First-principles data

Task: estimate the PET-OMat-S+D3(BJ) (machine-learned potential) result for InGa3Te2Se2 (P3m1, trigonal).
Answer: Hill shear modulus 15.09 GPa, Young's modulus (Voigt–Reuss–Hill average) 38.36 GPa, stiffness matrix element C11 69.40 GPa, stiffness matrix element C12 21.57 GPa, stiffness matrix element C13 12.59 GPa and stiffness matrix element C33 35.65 GPa

Q: What does GGA-PBEsol give for A15 Nb3Si (Pm-3n)?
A: The mean density of states in a window of roughly ±0.2 eV centred on EF is 1.295 states/eV per atom.

Q: What does WC give for BaPbNb2O6 (P4/mmm, tetragonal)?
A: The V/N is 13.5 Å³/atom.

Task: estimate the GGA-PBEsol result for YSc5N6 (P-3m1, trigonal).
Answer: V/N 11.7 Å³/atom

Task: estimate the HSE06@PBE result for LaYO3 (P-3m1, trigonal) (biaxially strained by +1.2% in the (0001) plane).
Answer: calculated direct band gap 5.770 eV

Task: estimate the GW (G0W0@PBE) result for ordered In0.5Al0.5N (P3m1, trigonal).
Answer: calculated band gap Eg 1.45 eV
When In0.5Al0.5N (alloy, wurtzite, P63mc) is measured, the optical gap is 2.56 eV (film, sputtered on sapphire, degenerate n-type 10^20-10^21 cm-3, Burstein-Moss shifted).

Q: What does GGA-PBEsol give for Ba3ZrTi2O9 (Pmm2, orthorhombic) (pressurized to 2.5 GPa)?
A: The electron band mass is 0.71 m₀.

Task: estimate the GGA-PBEsol result for Fe2CoPtNi4 (Pmmm, orthorhombic).
Answer: net magnetization 1.30 μ_B/atom